First-principles data

Mo$_{12}$Ir$_2$PtAl (Pmm2), neutral interstitial hydrogen atom (H$_{\mathrm{i}}$), 32-atom cell by HSE → density of states within about 0.4 eV of the Fermi energy 0.658 states/eV per atom
ScFeCo2Sb2 (Pmn21), (100) surface, 8.3 Å film by GGA-PBEsol → average nearest-neighbor distance ⟨d$_{NN}$⟩ 2.406 Å, vertical distance between the film's topmost and bottommost nuclei 6.563 Å, shortest interatomic contact 2.280 Å
YPd$_9$In$_2$ (P4/mmm), nickel on the palladium site (Ni$_{\mathrm{Pd}}$) (site 4 of 4), 1 in 18 by r²SCAN → a 4.030 Å, cell parameter along the c axis 12.02 Å, avg. dopant–NN distance (12 neighbors) 2.830 Å, change in cell volume per atom -0.767 %
NbHfPb2O6 (Fm-3m) by GGA-PBEsol → K$_0$ 188 GPa
delta′-NbN (P6$_3$/mmc), lead on the niobium site (Pb$_{\mathrm{Nb}}$), 1 in 18 by r2SCAN+SOC → density of states within about 0.4 eV of the Fermi energy 0.238 states/eV per atom
ScOF (Fddd), neutral fluorine vacancy defect (Vac$_{\mathrm{F}}$), 48-atom cell, from the pure elements by SevenNet-l3i5 (machine-learned potential) → energy of formation 4.44 eV
PtAgCu2 (P4/mmm) by r²SCAN → a 2.821 Å, cell parameter along the c axis 6.979 Å, mass density 12.86 g/cm3, average nearest-neighbor distance ⟨d$_{NN}$⟩ 2.629 Å, shortest interatomic contact 2.607 Å
Mg$_2$ZnTe$_3$ (Cc), (010) surface, 20.1 Å film by rev-vdW-DF2 → VBM depth below vacuum 5.82 eV
CsF2 (I4/mmm), (001) surface, 7.1 Å film by vdW-DF3-opt1 → work function 7.31 eV
CoPt$_2$Ni$_3$ (P$\bar{3}$m1) by GGA-PBEsol → lowest ω$_{opt}$(Γ) (< 0 if imaginary) 57.03 1/cm
V6FeIr (Pm-3) by r2SCAN+rVV10 → mean atomic volume 12.8 Å^3/atom
Ag5Al (P-62m) by r2SCAN-L → density of states within about 0.2 eV of the Fermi energy 0.269 states/eV per atom
Pb$_5$SSe$_4$ (I4/m), (100) surface, 9.6 Å film by WC → EA 3.60 eV
Cu2CdHg3Ga2Se8 (C2) by PET-OMat-S (machine-learned potential) → K$_0$ 50 GPa
Cs$_3$K$_3$Te$_2$SSe$_3$ (R3) by TASK → electron band mass 0.58 m0
Zr$_5$AlSn$_2$ (C2/c), neutral zirconium-on-tin antisite defect (Zr$_{\mathrm{Sn}}$), 32-atom cell by optB88-vdW → density of states within about 0.4 eV of the Fermi energy 1.001 states/eV per atom